HSE06 hybrid DFT predicts that a N_i-Sc_Ga pair in wurtzite GaN (P63mc, no. 186) (charge 0, spin 1/2, about C1 symmetry, nucleus: Ga with 4 N at 1.84 to 1.93 Å, 1.84 Å from the atom with the most spin) has a ⁶⁹Ga quadrupolar coupling constant CQ of 11.2 MHz, a quadrupole asymmetry parameter of 0.65, an atomic spin population (Voronoi partitioning) of 0.000 electrons, a s-projected spin magnetization within the atom's PAW sphere of -0.004 electrons, an integrated p spin density inside the atomic PAW sphere of -0.010 electrons and a d-orbital spin population in the atom's PAW sphere of 0.008 electrons.
DD-r2SCAN predicts that a Sn_Si-N_Si pair in diamond cubic Si (net spin 1 μB at charge 0 and 0 μB at charge -1) (remark: such values missed their lab check) has an energy released on relaxing charge state 0 from the equilibrium geometry of charge state -1 to its own of 0.26 eV, a HR factor, q = 0, starting at the q = -1 geometry of 14, a ħω_eff, charge state q = 0, along the 0/-1 configuration coordinate of 18 meV, an energy released on relaxing charge state -1 from the equilibrium geometry of charge state 0 to its own of 0.16 eV, a HR factor, q = -1, starting at the q = 0 geometry of 9.4 and a ħω_eff, charge state q = -1, along the 0/-1 configuration coordinate of 16 meV.